Crystal, Symmetry, Case, Theory, Remark, Result
Zr2N2Se, P63/mmc, "Si substituting for N, 1 in 16", r2SCAN, "doubtful: the moment doesn't fit the electron count, so bands are partly filled on this k-mesh", total magnetic moment per cell 0.778 μ_B; largest local spin magnetic moment μ_spin 0.159 μ_B
PdSnSe2, R-3m, "(11-20) surface, 5.9 Å film", HSE06, -, mean density of states in a window of roughly ±0.2 eV centred on EF 0.521 states/eV per atom
LaYO3 (lanthanum yttrium oxide), "R-3, rhombohedral", -, HSE06, -, calculated max. energy gap near EF 5.530 eV; calculated occupied-unoccupied gap 5.530 eV
Zr6PtPd intermetallic, "I4/mmm, tetragonal", "(100) surface, 9.3 Å thin film", r2SCAN, -, mean density of states in a window of roughly ±0.2 eV centred on EF 0.904 states/eV per atom
HfFePtAl intermetallic, "F-43m, cubic", "Zn-on-Al substitution (ZnAl), 1-in-8 replacement", r2SCAN+rVV10, -, substitution energy E_sub 1.0 eV
TiPd2Sn, -, "(100) film, about 8 Å thick ({110} on the underlying tetragonal axes), with Ni for the outermost Pd", HSE06, -, calculated E_gap 0.0 eV
HfTa3C4 (hafnium tantalum carbide), "Cmmm, orthorhombic", "neutral O interstitial (O_i), 32-atom host supercell, chemical potentials taken from the elemental phases", r2SCAN+D3(BJ)-ATM, -, formation energy E_f 1.7 eV
La2NiGaSi2 (lanthanum nickel gallium silicide), "Imm2, orthorhombic", "(100) surface, 4.1 Å thin film", HSE03, -, calculated E_gap 0.0 eV